At the GW (G0W0 from HSE06) level, Mg6O8Zr (Fm-3m) shows a calculated bandgap energy of 7.42 eV.
According to r2SCANh, chalcopyrite CuGaTe2 (I-42d) has a calculated bandgap energy of 1.27 eV. Experiment gives CuGaTe2 (I-42d) a band gap of 1.23 eV (chalcopyrite).
At the DFT-r2SCAN level, Ge5SiSn4 (Imm2) (-3% (010) biaxial strain, out-of-plane dimension fixed) shows a calculated bandgap energy of 0.00 eV.
At the DFT-r2SCAN level, CNNbTa (Pmm2) (lattice parameters set to TaWCN values) shows a calculated bandgap energy of 0.00 eV.
At the HISS level, Pd3Ti2Zn6Zr (Imm2) shows a calculated bandgap energy of 0.00 eV.
At the DFT-HSE06 level, RbCeS2 (R-3m) shows a calculated bandgap energy of 2.58 eV.
According to MS-B86bl, TiSi3C4 (P3m1) (+1.6% uniaxial strain along [0001]) has a calculated bandgap energy of 1.01 eV.
According to HISS, Ir5Ru3 (P4/mmm) has a calculated bandgap energy of 0.00 eV.